## beta-gallium oxide, point defect Te_O, 4-coordinate O site, mean O–Ga bond length 2.01 Å, spin-only moments 0 μB (charge +6) and 1 μB (charge +5), charge +5 in a higher-lying local minimum
DFT-HSE06 results
remark: it has rearranged away from the named sites; the same atoms are lower as another defect; one charge is never the lowest (negative U); an unsure charge correction
offset ΔQ of the potential energy curve minima for charge states +6 and +5: 4.63 amu^½ Å
largest atom displacement on changing charge state, +6/+5: 0.60 Å

## Al–ligand bond cleavage on Al-terminated γ-TiAl(110) (Al(N(CH3)2)2I* → Al(N(CH3)2)I* + N(CH3)2*)
rev-vdW-DF2 results
transition-state Al–N bond length for the bond being broken: 2.99 Å
magnitude of the imaginary vibrational wavenumber at the saddle point, slab kept rigid: 107 1/cm
net charge on the adsorbate at the saddle point (Bader partitioning): -1.47 e
zero-point energy correction to the forward activation energy: -0.05 eV

## noncentrosymmetric orthorhombic Pca2₁ polymorph of HfO2, (011) orientation, -1% biaxial strain, uniform P reversal, +P → tetragonal → -P
DFT-r2SCAN results
remark: not checked against measurements
polarization switching barrier: 84.3 meV per formula unit
half of the polarisation reversal 2P_s along the c-axis: 54.5 μC/cm²

## AlH(CH3)F adsorbed on Al-terminated RuAl(100)
detailed balance with unit sticking on r2SCAN+rVV10//rev-vdW-DF2 results
remark: the same calculation in rev-vdW-DF2 missed its lab check on binding energies
log10 of the thermal desorption rate constant k_des in s⁻¹ at 200 °C: -9.0
log10 of the thermal desorption rate constant k_des in s⁻¹ at 300 °C: -4.3
log10 of the thermal desorption rate constant k_des in s⁻¹ at 400 °C: -1.0

## an isolated pair of neutral S and Te atoms, lowest electronic state found, relative to the separate atoms
scalar-relativistic CCSD(T) results
remark: not checked against measurements; the basis may hold a barely bound electron too tightly
interaction energy at a separation of 0.4 Å: 2805.3 eV

## an extra Cu atom in amorphous Zr41Si11N48, relaxed from the largest voids, mean over sites
DFT-r2SCAN results
remark: a learned potential made the glass
Bader charge of Cu at the saddle point of the lowest-barrier hop: 0.06 e
V_B(Cu) at the TS of the lowest-E_a hop: 15.1 Å^3
atomic magnetic moment of Cu at the saddle of the minimum-barrier hop: 0.0 μ_B
shortest interatomic distance to Cu at the saddle point of the minimum-barrier jump: 1.98 Å

## AuTe2I (#51), r2SCAN-relaxed structure, b < c < a
DFT-PBEsol results
remark: without dispersion, so weakly bound layers or chains may lie too far apart; its Fermi surface is small, so slight doping could change this greatly
Sharvin conductance per unit area through the (001) plane: 0.0372 ×10¹⁵ S/m²
Sharvin conductance per unit area through the (100) plane: 0.0242 ×10¹⁵ S/m²
Sharvin conductance per unit area through the (010) plane: 0.0569 ×10¹⁵ S/m²
Sharvin conductance per unit area through the (110) plane: 0.0554 ×10¹⁵ S/m²
Sharvin conductance per unit area through the (101) plane: 0.0367 ×10¹⁵ S/m²
Sharvin conductance per unit area through the (011) plane: 0.0526 ×10¹⁵ S/m²

## the aqueous cleavage of the Hf-O bond of Hf(OH)3-OTi(OH)3 (a cluster model of doped or mixed HfO2) by water, 3 further explicit waters, in pure water, hydrolysis
PBE0-D3(BJ)/SMD//B3LYP-D4 results
remark: this method missed its lab check; the change with temperature is unreliable; the metal has fewer neighbors than in many solids, so may react far more easily than its film; the metal may hold too few waters; ωB97M-V's barriers on metals are below measured ones; forms with a further bridge, which can be much lower, were left out
decadic logarithm of the Eyring–Polanyi rate per bond in s⁻¹ at 80 °C in neat water: 2.7
decadic logarithm of the Eyring–Polanyi rate per bond in s⁻¹ at 160 °C in neat water: 4.3

## dissociation of adsorbed SiIOH into adsorbed OH and SiI on the Si-terminated Mo3Si(110) surface
rev-vdW-DF2 results
remark: not checked against measurements
reaction energy at infinite separation of the adsorbed species: 0.32 eV

## delta′-dititanium nitride, r2SCAN-optimized geometry
DFT-HSE06 results
a-axis ρ₀λ figure of merit in the constant-mean-free-path approximation: 16.1 ×10⁻¹⁶ Ω m²
ρ₀λ product along c (constant mean free path approximation): 29.2 ×10⁻¹⁶ Ω m²
resistivity-mean free path product ρλ in the constant-λ approximation (from the orientationally averaged conductivity): 18.9 ×10⁻¹⁶ Ω m²

## GaMe3 adsorbed on amorphous SiO2 with 4.1 F per nm², adsorbed without dissociation, 0.69/nm²
HSE06-D3//r2SCAN+rVV10 results
remark: not checked against measurements; one small patch, and a learned potential made the glass; the surface is metastable, as it has a lower form
ΔE_ads (negative means binding): -0.62 eV

## amorphous Ga-Zn-O with Ga:Zn = 5:1, Ga atom (neighbours O at 1.87 and 1.87 Å; H at 1.68 Å; nearest metal Ga at 2.93 Å; 1.6 Å from the defect) with the most spin in its sphere at an O vacancy holding one H (charge 0; as H on metal; the missing O was bonded to 3 Ga; nearest metals Ga at 1.6 Å, Ga at 1.8 Å, Ga at 2.3 Å, Ga at 3.4 Å and Ga at 3.5 Å)
HSE06 on r2SCAN geometries results
remark: a learned potential made the glass; this form is never the stable one in HSE06
s-like net spin within the atom's PAW radius: 0.206 electrons
α minus β p-electron population in the atom's PAW sphere: 0.133 electrons
atomic d spin population ρ_d within the PAW radius: 0.003 electrons

## non-crystalline In–Ga–Zn oxide with [In]:[Ga]:[Zn] = 4:2:3, Zn atom (neighbours O at 1.92, 1.98, 2.13 and 2.29 Å; H at 1.69 Å; nearest metal Ga at 2.99 Å; 1.69 Å from the defect) at interstitial H (charge -1; as H on metal; nearest metals Zn at 1.7 Å, In at 2.0 Å, Ga at 2.5 Å, Zn at 3.0 Å and In at 3.1 Å)
HSE06 on r2SCAN geometries results
remark: such values missed their lab check; a learned potential made the glass; usually not the lowest form at this charge; includes a lasting rearrangement of the glass
zinc-67 quadrupolar coupling C_Q: 18.1 MHz
quadrupolar asymmetry: 0.47

## the reaction SiHF3* → SiHF2* + F* on Si-terminated C54-TiSi2(111)
r2SCAN+rVV10//rev-vdW-DF2 results
remark: the same calculation in rev-vdW-DF2 missed its lab check; a lower path, on which other bonds change too, may exist
TS energy vs. gas-phase reactant: 1.03 eV

## non-crystalline In–Ga–Zn oxide with [In]:[Ga]:[Zn] = 3:2:1, Zn atom (bonded to 4 O at 1.89 to 2.02 Å), melt-quench model no. 2, without defects
LAK on r2SCAN geometries results
remark: such values missed their lab check; a learned potential made the glass; the sign means little, as η is near 1
zinc-67 quadrupolar coupling C_Q: 18.2 MHz

## bare NiSi(010), in the setting Pnma, whose b is the shortest axis, surface Ni atom (bonded to H and 4 Si, and to Si of the adsorbate; 0.2 Å above the adsorbate-free surface's top heavy atom) beside intact adsorbed SiH3(NiPr2), coverage 0.89 per nm²
r2SCAN ΔSCF on r2SCAN+rVV10 geometries results
remark: its lab check passed, but had no case like this; the thin slab distorts; the surface is metastable, as it has a lower form
ΔE_B(Ni 2p3/2) relative to the substrate line: 0.11 eV
Ni 2p3/2 initial-state shift vs. the substrate line: 0.00 eV
Ni 2p3/2 final-state shift vs. the substrate line: 0.11 eV

## splitting of surface-bound SiH2OCH(CH2N(CH3)2)(CH3) into surface-bound SiHOCH(CH2N(CH3)2)(CH3) and one hydrogen adatom on the (111) face of nickel
harmonic transition-state theory on RPBE//rev-vdW-DF2 results
base-10 logarithm of the per-site reverse rate constant in s⁻¹ at 300 °C and unit coverages: 9.8

## one Zn atom on free-standing graphene with a four-atom hole (one C and its three neighbours) whose 6 rim atoms each carry one H, at the transition state for passing through
r2SCAN+rVV10 results
absolute out-of-plane displacement from the sheet mid-plane: 1.75 Å
net atomic charge of Zn from Bader analysis: 0.23 e
Hirshfeld magnetic moment of Zn: 0.30 μ_B
net spin magnetization: 2 μ_B
d_min(Zn–C): 2.39 Å
deformation energy of the sheet: 1.30 eV

## silicon carbide (#216), intrinsic SF on (111), ε_⊥ = −3% (tension positive), energies as enthalpies at the resulting constant normal stress, period 49 Å
TASK on r2SCAN geometries results
remark: not checked against measurements; a shift away from the gap comes only from the repetition; not converged with the faults' spacing
calculated band-gap shrinkage: 0.016 eV
valence-band offset relative to the perfect crystal (positive when the edge is higher): 0.027 eV
conduction-band-edge shift with respect to the defect-free crystal, ΔE_CBM: 0.011 eV

## amorphous In-Ga-Zn oxide (In:Ga:Zn = 1:1:4), Zn atom (bonded to 3 O; to 4 O without the defect; 2.32 Å from the defect) at an O vacancy holding two H (charge +2; as one H on metal and a hydroxyl; the missing O was bonded to 4 Zn; nearest metals Zn at 2.0 Å, Zn at 2.3 Å, Zn at 2.3 Å, Zn at 2.3 Å and Zn at 3.5 Å)
LAK on r2SCAN geometries results
remark: such values missed their lab check; a learned potential made the glass
zinc-67 quadrupolar coupling C_Q: 56.5 MHz

## gas-phase dissociative electron attachment e⁻ + C7F8 → C7F7 (SMILES F[C](F)c1c(F)c(F)c(F)c(F)c1F) + F⁻, parent molecule: octafluorotoluene
B2GP-PLYP-D3(BJ)//ωB97X-D3(BJ) results
remark: not checked against measurements; spin-contaminated
thermochemical threshold at 0 K: 1.77 eV

## gaseous Mn(EtCp)2, name: bis(ethylcyclopentadienyl)manganese
ωB97M-V//ωB97X-D3(BJ) results
remark: not checked against measurements; the double hybrid and the other functionals disagree; a ground state's spin is unsure
adiabatic electron affinity (EA_a): 0.36 eV

## clean (111) facet of Pt, tricarbonyl(cycloheptatriene)molybdenum adsorbed, at a gas pressure of 10 Pa, in a 1.07 nm² simulation cell
transition-state theory on optB88-vdW//r2SCAN+rVV10 results
remark: not checked against measurements; a lower, reacted state exists; crowded by its periodic images; its electronic state is in doubt; the adsorbed molecule has a nearly broken bond
log10 of the equilibrium fractional coverage of the molecular (non-dissociated) precursor state at 250 °C, ignoring its reactions: 0.0

## non-crystalline In–Ga–Zn oxide with [In]:[Ga]:[Zn] = 2:3:1, O atom (bonded to 2 In, 1 Ga and 1 Zn; 3.32 Å from the defect) at an O vacancy (charge +2; the missing O was bonded to 1 In, 1 Ga and 1 Zn; nearest metals In at 2.8 Å, Zn at 2.9 Å, Ga at 3.1 Å, In at 3.3 Å and Ga at 3.5 Å)
DFT-r2SCAN results
remark: not checked against measurements; a learned potential made the glass; includes a lasting rearrangement of the glass; without the cell's charged background, about 0.2 eV higher per unit of positive charge; with the core hole its sign may differ
initial-state oxygen 1s core-electron binding energy minus its mean value in the film without defects: 0.24 eV
initial-state ΔBE(O 1s) vs. the same atom without the defect: 0.10 eV

## polar dissociation of an isolated AlCl(OSiH3) molecule to Al(OSiH3)⁺ and Cl⁻ by electron impact
CCSD(T)//ωB97X-D3(BJ) results
remark: not checked against measurements
thermochemical threshold at 0 K: 8.31 eV

## amorphous InGaZnO4, O atom (neighbours Ga at 1.86 Å (which has 4 O), Ga at 1.96 Å (5 O), Zn at 2.09 Å (4 O), In at 2.61 Å (5 O); 3.42 Å from the defect) at an O vacancy holding two H (charge +1; as H2; the missing O was bonded to 2 In and 1 Ga; nearest metals In at 2.1 Å, Ga at 2.3 Å, In at 3.0 Å, Ga at 3.7 Å and Ga at 3.8 Å)
HSE06 on r2SCAN geometries results
remark: a learned potential made the glass; it may ionize in a larger cell; this form is never the stable one in HSE06
s-like net spin within the atom's PAW radius: 0.008 electrons
α minus β p-electron population in the atom's PAW sphere: 0.029 electrons

## rock-salt-structured MgO with Mg-site Be substitution (1 in 16 f.u.), (001) film clamped to the lattice of NbN, space group Cm, pseudocubic axes a ≤ b, single domain at 0 K and fixed strain
DFT-PBEsol results
remark: not checked against measurements; r2SCAN+rVV10 missed a lab check of how strain shifts anatase's soft mode; r2SCAN+rVV10 misses the rise in permittivity seen in real (Be,Mg)O films
induced out-of-plane polarisation at a field of 1 MV/cm, in the softer sense: 0.63 μC/cm²
capacitive energy density at 1 MV/cm (E ⊥ film plane, softer bias direction): 0.32 J/cm³

## organosilicate glass (SiCOH) with one methyl group to each Si (modelled as Si22C22O33H66), one NH3 molecule, at one cell's lowest site, centred 2.51 Å from the nearest atom of the undisturbed glass, closest contact H to O 2.35 Å
rev-vdW-DF2 on r2SCAN+rVV10 geometries results
remark: not checked against measurements; the glass is a bond-switching model
incorporation energy E_inc (free-gas reference, negative means bound): -0.44 eV

## wet-chemical oxidation of SiGe by aqueous H2O2 as modeled at the Ge-Ge bond of the GeH(GeH3)(SiH3)-GeH3 cluster, +3 explicit H2O, 1 M etchant, 1-step oxidation
LC-ωPBE-D3(BJ)/SMD//B3LYP-D4 results
remark: this method missed its lab check; B3LYP-D4 and ωB97M-V disagree, so the saddle may be misplaced; ωB97M-V's barriers for Ge and SiGe are far above those from measured etch rates
Gibbs free energy barrier at 25 °C (largest rise from the reactants or any preceding minimum): 214.0 kJ mol⁻¹
lg(k/s⁻¹) per bond from Eyring theory at 25 °C and c(etchant) = 1 mol/L: -24.7

## gas-phase reaction SiH2Br2 → SiBr2 + H2
ωB97M-V//PBE0-D3(BJ) in PySCF results
remark: not checked against measurements
molar enthalpy of reaction at 298 K: 139.1 kJ mol⁻¹

## first transition state in the aqueous cleavage of the Al-N bond of Al(OH)2(H2O)-NHAl(OH)2(H2O) (a cluster model of AlN) by two HF, 3 further explicit waters, etchant at 1 mol/L, its parts already together, a path on which the metal first binds the new group; at this point: Al-F forms and H transfer
B3LYP-D4/C-PCM results
Al–N distance to the leaving group: 1.915 Å
magnitude of the imaginary wavenumber: 109 1/cm
aluminum–fluorine separation along the forming bond: 2.557 Å
forming bond–leaving group bond angle: 77 deg

## zircon-type hafnium silicate, point defect Sb_Hf
DD-RSH-CAM results
nearest-neighbour distance d_NN of Sb (neighbour: O), charge +1: 2.04 Å
off-centre displacement of the Sb atom at charge +1: 0.00 Å
nearest-neighbour distance d_NN of Sb (neighbour: O), charge -1: 2.23 Å
off-centre displacement of the Sb atom at charge -1: 0.00 Å